First-principles data

Compound & System & Method & Remark & In 1s BE shift (initial state only) vs. mean In BE of the defect-free film [eV] & In 1s binding energy shift in the initial-state approximation, relative to the same atom without the defect [eV] \\
\hline
amorphous InGaZnO4 of low density (4.75 g/cm³) & In atom (bonded to 4 O; to 5 O without the defect; 2.32 Å from the defect) at an O vacancy (charge +2; the missing O was bonded to 2 In and 1 Ga; nearest metals In at 2.1 Å, In at 2.3 Å, Ga at 2.7 Å, Ga at 3.3 Å and Ga at 3.9 Å) & DFT (r2SCAN) & not checked against measurements; a learned potential made the glass; without the cell's charged background, about 0.2 eV higher per unit of positive charge; with the core hole its sign may differ & -0.05 & 0.08 \\